Computed values

compound & symmetry & case & functional & remark & specific surface energy [J m-2] \\
\hline
intermetallic ScRh$_{4}$ & I4/m & (110) facet, t$_{film}$ = 4.3 Å & r²SCAN & - & 2.36 \\
Ta2Pt & I4/mmm & (110) surface, 9.9 Å film & vdW-DF-C09 & doubtful: it includes the strain energy of another functional's geometry & 3.33 \\
intermetallic Ca$_{3}$Mg$_{4}$ & P6$_{3}$/m & (0001) facet, t$_{film}$ = 8.2 Å & PET-OMat-S (machine-learned potential) & - & 0.47 \\
FeCo2Ni2 & I4mm & (110) surface, 7.0 Å film & EAM (force field) & - & 1.90 \\
zirconium titanium oxide (Zr$_{2}$TiO$_{6}$) & P4$_{2}$/mnm & (100) facet, t$_{film}$ = 7.1 Å & r2SCAN+D3(BJ)-ATM & - & 1.36 \\
ordered MgSe$_{0.5}$Te$_{0.5}$ & P4/mmm & (110) facet, t$_{film}$ = 8.6 Å & PBEsol & - & 0.31 \\
copper(II) tantalate & P$\bar{1}$ & (100) facet, t$_{film}$ = 3.6 Å & MACE-MPA-0 (machine-learned potential) & not the ground state & 0.57 \\
ordered NiGe$_{0.5}$Si$_{0.5}$ & P2$_{1}$/m & (001) facet, t$_{film}$ = 5.7 Å & LDA & doubtful: it includes the strain energy of another functional's geometry & 1.74 \\
intermetallic TaNb$_{5}$Mo$_{6}$ & Immm & (001) facet, t$_{film}$ = 20.3 Å & rev-vdW-DF2 & doubtful: it includes the strain energy of another functional's geometry & 2.84 \\
potassium sodium phosphide (KNa$_{2}$P) & Pmmn & (010) facet, t$_{film}$ = 12.8 Å & PET-OMat-S (machine-learned potential) & - & 0.27 \\
intermetallic Cu$_{5}$Al$_{4}$ & I4/mmm & (110) facet, t$_{film}$ = 11.1 Å & r²SCAN & - & 1.53 \\
iridium palladium silicide (Ir$_{2}$PdSi$_{2}$) & P4/mbm & (100) facet, t$_{film}$ = 14.0 Å & r2SCAN+SOC & - & 2.18 \\